{"compound": "gaseous Mo(EtCp)(CO)2(NO)", "system": "name: dicarbonyl(ethylcyclopentadienyl)(nitrosyl)molybdenum", "method": "G0W0@ωB97X-D3(BJ)//ωB97X-D3(BJ)", "remark": "not checked against measurements", "electron binding energy of occupied level 1, numbered downward from the highest with degenerate levels taken together [eV]": 7.7, "electron binding energy of occupied level 2, numbered downward from the highest with degenerate levels taken together [eV]": 8.1, "electron binding energy of occupied level 3, numbered downward from the highest with degenerate levels taken together [eV]": 8.4, "electron binding energy of occupied level 4, numbered downward from the highest with degenerate levels taken together [eV]": 9.7, "electron binding energy of occupied level 5, numbered downward from the highest with degenerate levels taken together [eV]": 12.8, "electron binding energy of occupied level 6, numbered downward from the highest with degenerate levels taken together [eV]": 13.6}
{"compound": "gaseous Si(iBu)Cl2", "system": "name: dichloro(isobutyl)silicon", "method": "G0W0@ωB97X-D3(BJ)//ωB97X-D3(BJ)", "remark": "not checked against measurements", "electron binding energy of occupied level 1, numbered downward from the highest with degenerate levels taken together [eV]": 8.5, "electron binding energy of occupied level 2, numbered downward from the highest with degenerate levels taken together [eV]": 11.2, "electron binding energy of occupied level 3, numbered downward from the highest with degenerate levels taken together [eV]": 11.5, "electron binding energy of occupied level 4, numbered downward from the highest with degenerate levels taken together [eV]": 11.8, "electron binding energy of occupied level 5, numbered downward from the highest with degenerate levels taken together [eV]": 12.1, "electron binding energy of occupied level 6, numbered downward from the highest with degenerate levels taken together [eV]": 12.2}
{"compound": "gaseous TaCl2(OEt)", "system": "name: dichloro(ethoxo)tantalum", "method": "G0W0@ωB97X-D3(BJ)//ωB97X-D3(BJ)", "remark": "not checked against measurements; spin-contaminated", "electron binding energy of occupied level 1, numbered downward from the highest with degenerate levels taken together [eV]": 6.7, "electron binding energy of occupied level 2, numbered downward from the highest with degenerate levels taken together [eV]": 11.8, "electron binding energy of occupied level 3, numbered downward from the highest with degenerate levels taken together [eV]": 12.0, "electron binding energy of occupied level 4, numbered downward from the highest with degenerate levels taken together [eV]": 12.3, "electron binding energy of occupied level 5, numbered downward from the highest with degenerate levels taken together [eV]": 12.4, "electron binding energy of occupied level 6, numbered downward from the highest with degenerate levels taken together [eV]": 13.4}
{"compound": "gaseous LaHEt2", "system": "name: diethylhydridolanthanum", "method": "G0W0@ωB97X-D3(BJ)//ωB97X-D3(BJ)", "remark": "not checked against measurements", "electron binding energy of occupied level 1, numbered downward from the highest with degenerate levels taken together [eV]": 7.9, "electron binding energy of occupied level 2, numbered downward from the highest with degenerate levels taken together [eV]": 8.4, "electron binding energy of occupied level 3, numbered downward from the highest with degenerate levels taken together [eV]": 12.3, "electron binding energy of occupied level 4, numbered downward from the highest with degenerate levels taken together [eV]": 13.0, "electron binding energy of occupied level 5, numbered downward from the highest with degenerate levels taken together [eV]": 14.6, "electron binding energy of occupied level 6, numbered downward from the highest with degenerate levels taken together [eV]": 15.3}
{"compound": "gaseous InMe3(CO)", "system": "name: carbonyltrimethylindium", "method": "G0W0@ωB97X-D3(BJ)//ωB97X-D3(BJ)", "electron binding energy of occupied level 1, numbered downward from the highest with degenerate levels taken together [eV]": 9.1}
{"compound": "gaseous TiF2(OH)", "system": "name: difluoro(hydroxo)titanium", "method": "G0W0@ωB97X-D3(BJ)//ωB97X-D3(BJ)", "remark": "not checked against measurements", "electron binding energy of occupied level 1, numbered downward from the highest with degenerate levels taken together [eV]": 9.0, "electron binding energy of occupied level 2, numbered downward from the highest with degenerate levels taken together [eV]": 12.8, "electron binding energy of occupied level 3, numbered downward from the highest with degenerate levels taken together [eV]": 14.6, "electron binding energy of occupied level 4, numbered downward from the highest with degenerate levels taken together [eV]": 14.9, "electron binding energy of occupied level 5, numbered downward from the highest with degenerate levels taken together [eV]": 15.6, "electron binding energy of occupied level 6, numbered downward from the highest with degenerate levels taken together [eV]": 17.8}
{"compound": "gaseous PtOCl", "system": "name: chlorooxoplatinum", "method": "G0W0@ωB97X-D3(BJ)//ωB97X-D3(BJ)", "remark": "not checked against measurements; a ground state's spin is unsure; spin-contaminated", "electron binding energy of occupied level 1, numbered downward from the highest with degenerate levels taken together [eV]": 10.5, "electron binding energy of occupied level 2, numbered downward from the highest with degenerate levels taken together [eV]": 10.5, "electron binding energy of occupied level 3, numbered downward from the highest with degenerate levels taken together [eV]": 10.7, "electron binding energy of occupied level 4, numbered downward from the highest with degenerate levels taken together [eV]": 11.4, "electron binding energy of occupied level 5, numbered downward from the highest with degenerate levels taken together [eV]": 11.7, "electron binding energy of occupied level 6, numbered downward from the highest with degenerate levels taken together [eV]": 11.9}
{"compound": "gaseous GeOCl", "system": "name: chlorooxogermanium", "method": "G0W0@ωB97X-D3(BJ)//ωB97X-D3(BJ)", "remark": "not checked against measurements", "electron binding energy of occupied level 1, numbered downward from the highest with degenerate levels taken together [eV]": 10.6, "electron binding energy of occupied level 2, numbered downward from the highest with degenerate levels taken together [eV]": 11.2, "electron binding energy of occupied level 3, numbered downward from the highest with degenerate levels taken together [eV]": 11.6, "electron binding energy of occupied level 4, numbered downward from the highest with degenerate levels taken together [eV]": 12.0, "electron binding energy of occupied level 5, numbered downward from the highest with degenerate levels taken together [eV]": 12.9, "electron binding energy of occupied level 6, numbered downward from the highest with degenerate levels taken together [eV]": 13.0}
{"compound": "gaseous Zn(OSiMe3)2", "system": "name: bis(trimethylsiloxo)zinc", "method": "G0W0@ωB97X-D3(BJ)//ωB97X-D3(BJ)", "electron binding energy of occupied level 1, numbered downward from the highest with degenerate levels taken together [eV]": 10.1}
{"compound": "gaseous GeHMe2Cl", "system": "name: chlorodimethylgermane", "method": "G0W0@ωB97X-D3(BJ)//ωB97X-D3(BJ)", "electron binding energy of occupied level 1, numbered downward from the highest with degenerate levels taken together [eV]": 10.8, "electron binding energy of occupied level 2, numbered downward from the highest with degenerate levels taken together [eV]": 11.0, "electron binding energy of occupied level 3, numbered downward from the highest with degenerate levels taken together [eV]": 12.2, "electron binding energy of occupied level 4, numbered downward from the highest with degenerate levels taken together [eV]": 12.6, "electron binding energy of occupied level 5, numbered downward from the highest with degenerate levels taken together [eV]": 14.5, "electron binding energy of occupied level 6, numbered downward from the highest with degenerate levels taken together [eV]": 15.0}
{"compound": "gaseous Ru(CO)3(NMe3)", "system": "name: tricarbonyl(trimethylamine)ruthenium", "method": "G0W0@ωB97X-D3(BJ)//ωB97X-D3(BJ)", "remark": "not checked against measurements", "electron binding energy of occupied level 1, numbered downward from the highest with degenerate levels taken together [eV]": 7.4, "electron binding energy of occupied level 2, numbered downward from the highest with degenerate levels taken together [eV]": 8.2, "electron binding energy of occupied level 3, numbered downward from the highest with degenerate levels taken together [eV]": 9.1, "electron binding energy of occupied level 4, numbered downward from the highest with degenerate levels taken together [eV]": 11.1, "electron binding energy of occupied level 5, numbered downward from the highest with degenerate levels taken together [eV]": 13.8, "electron binding energy of occupied level 6, numbered downward from the highest with degenerate levels taken together [eV]": 13.9}
{"compound": "gaseous SnCl2(OMe2)", "system": "name: dichloro(dimethyl ether)tin", "method": "G0W0@ωB97X-D3(BJ)//ωB97X-D3(BJ)", "electron binding energy of occupied level 1, numbered downward from the highest with degenerate levels taken together [eV]": 9.3}
{"compound": "gaseous RuCl3(NH2)", "system": "name: amidotrichlororuthenium", "method": "G0W0@ωB97X-D3(BJ)//ωB97X-D3(BJ)", "remark": "not checked against measurements", "electron binding energy of occupied level 1, numbered downward from the highest with degenerate levels taken together [eV]": 9.3, "electron binding energy of occupied level 2, numbered downward from the highest with degenerate levels taken together [eV]": 9.8, "electron binding energy of occupied level 3, numbered downward from the highest with degenerate levels taken together [eV]": 11.0, "electron binding energy of occupied level 4, numbered downward from the highest with degenerate levels taken together [eV]": 11.4, "electron binding energy of occupied level 5, numbered downward from the highest with degenerate levels taken together [eV]": 12.3, "electron binding energy of occupied level 6, numbered downward from the highest with degenerate levels taken together [eV]": 12.3}
{"compound": "gaseous ScCl3(NCMe)", "system": "name: (acetonitrile)trichloroscandium", "method": "G0W0@ωB97X-D3(BJ)//ωB97X-D3(BJ)", "remark": "not checked against measurements", "electron binding energy of occupied level 1, numbered downward from the highest with degenerate levels taken together [eV]": 10.8, "electron binding energy of occupied level 2, numbered downward from the highest with degenerate levels taken together [eV]": 11.2, "electron binding energy of occupied level 3, numbered downward from the highest with degenerate levels taken together [eV]": 11.5, "electron binding energy of occupied level 4, numbered downward from the highest with degenerate levels taken together [eV]": 11.9, "electron binding energy of occupied level 5, numbered downward from the highest with degenerate levels taken together [eV]": 12.4, "electron binding energy of occupied level 6, numbered downward from the highest with degenerate levels taken together [eV]": 14.8}
{"compound": "gaseous W(OMe)4", "system": "name: tetramethoxotungsten", "method": "G0W0@ωB97X-D3(BJ)//ωB97X-D3(BJ)", "remark": "not checked against measurements", "electron binding energy of occupied level 1, numbered downward from the highest with degenerate levels taken together [eV]": 6.7, "electron binding energy of occupied level 2, numbered downward from the highest with degenerate levels taken together [eV]": 10.0, "electron binding energy of occupied level 3, numbered downward from the highest with degenerate levels taken together [eV]": 10.4, "electron binding energy of occupied level 4, numbered downward from the highest with degenerate levels taken together [eV]": 10.9, "electron binding energy of occupied level 5, numbered downward from the highest with degenerate levels taken together [eV]": 11.0, "electron binding energy of occupied level 6, numbered downward from the highest with degenerate levels taken together [eV]": 11.6}
{"compound": "gaseous FeH(CO)4", "system": "name: tetracarbonylhydridoiron", "method": "G0W0@ωB97X-D3(BJ)//ωB97X-D3(BJ)", "remark": "not checked against measurements", "electron binding energy of occupied level 1, numbered downward from the highest with degenerate levels taken together [eV]": 8.1, "electron binding energy of occupied level 2, numbered downward from the highest with degenerate levels taken together [eV]": 8.8, "electron binding energy of occupied level 3, numbered downward from the highest with degenerate levels taken together [eV]": 9.0, "electron binding energy of occupied level 4, numbered downward from the highest with degenerate levels taken together [eV]": 9.2, "electron binding energy of occupied level 5, numbered downward from the highest with degenerate levels taken together [eV]": 9.6, "electron binding energy of occupied level 6, numbered downward from the highest with degenerate levels taken together [eV]": 10.8}